Calculations on a (110) slab of Cs<sub>2</sub>S (dicesium sulfide) in Pnma, orthorhombic (d<sub>slab</sub> = 13.5 Å) with rev-vdW-DF2 (remark: doubtful: it includes the strain energy of another functional's geometry) yield a surface energy of 0.27 J/m². Calculations on a (100)-oriented Bi<sub>3</sub>Pd<sub>2</sub>Sr<sub>2</sub> surface in C2/m, monoclinic (d<sub>slab</sub> = 10.6 Å) with WC (remark: doubtful: it includes the strain energy of another functional's geometry) yield a surface energy of 0.56 J/m². With rMS-RPBEl, we obtain for the (10-10) surface of MgRuAs in P-62m (11.6 Å film) (remark: doubtful: it includes the strain energy of another functional's geometry) a surface energy of 1.37 J/m². Calculations on a (100)-oriented Ni<sub>6</sub>SbTe<sub>2</sub> surface in I4mm, tetragonal (d<sub>slab</sub> = 7.5 Å) with PET-OMat-S (machine-learned potential) yield a surface energy of 0.96 J/m². With DFT-r2SCAN, we obtain for a (001)-oriented Y<sub>3</sub>Ge<sub>2</sub>Si<sub>2</sub> surface in C2/m, monoclinic (d<sub>slab</sub> = 6.7 Å) a surface energy of 1.02 J/m². Calculations on a (11-20)-oriented In<sub>3</sub>Pd<sub>2</sub> surface in P-3m1, trigonal (d<sub>slab</sub> = 9.1 Å) with MACE-MPA-0 (machine-learned potential) yield a surface energy of 0.71 J/m². With r2SCAN+D3(BJ), we obtain for the (100) surface of Ba2Y2Ge2O in I4/mmm (11.6 Å film) (remark: doubtful: it includes the strain energy of another functional's geometry) a surface energy of 1.19 J/m². With PET-OMat-S (machine-learned potential), we obtain for a (10-10)-oriented Ag<sub>2</sub>PtMg<sub>6</sub> surface in P-3m1, trigonal (d<sub>slab</sub> = 4.1 Å) a surface energy of 0.87 J/m².